First-principles data

MnFe5 [P2/m] by MACE-MPA-0 (machine-learned potential) -> volume 11.6 Å³/atom
PdNiGeSi [P21/m], neutral Ge antisite on the Pd site (Ge_{Pd}), 32-atom supercell by DFT-PBE -> average DOS within approximately ±0.4 eV of the Fermi level 0.369 states/eV per atom
LiCd [R-3m] by DFT-PBEsol -> volume 18.7 Å³/atom
GaSe, two-dimensional structure by SCAN -> theoretical width of the largest electronic gap close to E_F 2.188 eV, theoretical E_gap (HOMO-LUMO) 2.188 eV
YNbO4 [P2/c], (001) surface, film 8.0 angstroms in thickness by DFT-PBE -> surface energy σ 0.79 J/m2
chalcopyrite CdGeAs2, (110) surface, film 4.2 angstroms in thickness by DFT-PBE -> electron affinity (EA) 4.20 eV
CrI3, two-dimensional structure by WC -> electron affinity (EA) 4.57 eV
Bi2GeO5 [Cmc21], Sb substituting for Ge, 1 in 4 by DFT-PBE -> net magnetic moment of the simulation cell (spin only) 1 μ_B, max. atomic spin moment m_s 0.485 μ_B
Zr3C2 [R-3c], N substituting for C, 25% N by vdW-DF-cx -> average DOS within approximately ±0.4 eV of the Fermi level 0.633 states/eV per atom
Fe2CoNi [Pmma], (100) surface, film 7.0 angstroms in thickness by WC -> average DOS within approximately ±0.2 eV of the Fermi level 1.180 states/eV per atom, spin polarization near the Fermi level -55.67 %, max. atomic spin moment m_s 2.860 μ_B
CdZn2S3 [I-4m2], (100) surface, 7.9 Å film by PBE+U -> IP 6.04 eV
PtPdSi2 [Pmn21], (100) surface, 5.3 Å film by DFT-PBE -> vacuum work function 4.66 eV
MoCrTe4 [P-6m2], neutral Cr vacancy, 24-atom cell by DFT (LDA) -> average DOS within approximately ±0.4 eV of the Fermi level 0.584 states/eV per atom, net magnetic moment of the simulation cell (spin only) 0.000 μ_B, max. atomic spin moment m_s 0.000 μ_B
HgTe [P3221], (10-10) surface, film 15.1 angstroms in thickness by DFT-PBE -> surface energy σ 0.13 J/m2
SrCu2Ga [R-3m], (11-20) surface, 4.2 Å film by DFT-r2SCAN (remark: doubtful: it includes the strain energy of another functional's geometry) -> surface energy σ 1.00 J/m2
Ti3MoSi8 [Imm2], neutral vacancy on the Ti sublattice (V_{Ti}) (site 2 of 2), 36-atom supercell by DFT-PBE -> average DOS within approximately ±0.4 eV of the Fermi level 0.390 states/eV per atom
InSb3Se4S2, two-dimensional structure by DFT-PBE (remark: doubtful: it includes the strain energy of another functional's geometry) -> formation energy per atom -0.32 eV/atom
Ge3Si3N8 [Pm], neutral vacancy on the Si sublattice (V_{Si}) (site 2 of 3), pure-element reservoirs, 28-atom supercell by DFT-PBEsol -> E_f 11.75 eV
MoReS4 [Pmmn] by PBE+D3(BJ) -> formation energy per atom -0.71 eV/atom
LiCuO [Cmme], neutral Li antisite on the Cu site (Li_{Cu}), pure-element reservoirs, 24-atom supercell by MACE-MPA-0 (machine-learned potential) -> E_f -1.51 eV
epsilon-InSe by r2SCAN+rVV10 (remark: doubtful: it includes the strain energy of another functional's geometry) -> formation energy per atom -0.65 eV/atom [experiment: InSe (phase not stated): formation enthalpy = -120 kJ/mol, or -0.622 eV/atom]
Au5CuSn6 [P-3m1] by DFT-PBEsol -> theoretical bandgap energy 0.00 eV
ScAlN2 [P4/mmm], (110) surface, film 8.6 angstroms in thickness by DFT-r2SCAN -> electron affinity (EA) 1.91 eV
MoSeTe [P63mc] by DFT (LDA) -> C13 14.84 GPa, C33 54.96 GPa, C44 20.79 GPa, Poisson's ratio from the Hill-averaged bulk and shear moduli 0.209